Simulation summary

Task: estimate the r2SCAN meta-GGA result for KCmW₂O₈ (C2/c, monoclinic).
Answer: magnitude of the Cm spin magnetic moment with spin-orbit coupling 6.23 μB

Q: What does r2SCAN+rVV10 give for CsSr2PuCl8 (Pmmm)?
A: The magnitude of ms(Pu) with SOC is 4.61 μB and the total spin magnetic moment with spin-orbit coupling is 4.85 μB per formula unit.